We ran r²SCAN shifted to the HSE06 gap on alpha-NbO(PO4) and found that its zero-frequency electronic refractive index is 1.93, its optical permittivity ε_opt is 3.71, its real refractive index (589 nm) is 1.97, its long-wavelength Δn is 0.096, its optical birefringence at 589 nm is 0.099 and its V-number is 32.
We ran r²SCAN on strontium platinum tin silicide (SrPtSn2Si) (I4mm) and found that its volume-normalized absorption cross section of a small nanosphere in water (400–700 nm) is 12 μm²/μm³ and its volume-normalized absorption cross section of a small nanosphere in water (700–1350 nm) is 5.8 μm²/μm³.
We ran r²SCAN+rVV10 on potassium neptunium sulfide (K4NpS5) (I4/m) and found that its hole effective mass in the ab plane is 9.5 m0 and its mh* along c is 16 m0.
We ran r²SCAN+rVV10 on HgSn2Bi2 (I4/mmm) and found that its shortest Sn–Bi bond length is 3.07 Å and its shortest Hg–Bi bond length is 3.93 Å.
When Ca3Te2S (P-3m1) is calculated with r²SCAN+rVV10, the V/N is 29 Å^3/atom.
We ran r²SCAN+rVV10 on sodium samarium thulium selenide (Na3SmTm2Se6) (C2/m) (remark: 4f levels left out) and found that its energy above the convex hull is 3 meV per atom and its volumetric mass density is 5.72 g cm⁻³.
We ran r²SCAN on LaCu2 intermetallic (I4_1/amd) and found that its avg. Bader vol. (La) is 23.1 Å^3 and its avg. Bader vol. (Cu) is 19.7 Å^3.
When yttrium silicide (YSi2) (C2/m) is calculated with r²SCAN (remark: metallic, and in good metals electrons carry most of the heat), the Pugh ratio (K/G) is 1.54, the longitudinal sound velocity is 6.56 km s⁻¹, the transverse speed of sound is 3.87 km s⁻¹, the Debye velocity is 4.29 km s⁻¹, the Debye temp. is 472 K and the minimum lattice thermal conductivity κ_min is 1.1 W/mK.